short-circuited Rh(001)/PbZr0.5Ti0.5O3(001)/Rh(001) capacitor with a tetragonal P4mm film, 16 cation planes thick, ending in (Zr,Ti)O2 below and PbO above, ordered alloy, fcc Rh strained to fit the film, single domain, polarized toward the top interface | r²SCAN+rVV10 (remark: not checked against measurements) | average out-of-plane polar off-centering of cations relative to anions in the bulk 0.42 Å
V(110)/w-GaN(0001)/V(110) capacitor in short circuit, d = 8 cation planes, bcc V strained onto the film lattice, single-domain state | r²SCAN+rVV10 (remark: not checked against measurements) | average out-of-plane polar off-centering of cations relative to anions in the bulk 0.64 Å
shorted capacitor of polar (Pca21) Hf0.5Zr0.5O2 (001) on Ti-ended TiN(111) and under Al(111), 8 cation planes thick, ordered alloy, rock-salt TiN and fcc Al strained to fit the film, abrupt single-domain model, polarization counted from cubic fluorite, polarized away from the top interface | r²SCAN+rVV10 (remark: not checked against measurements; the film became distorted at an interface) | average out-of-plane polar off-centering of cations relative to anions in the bulk 0.29 Å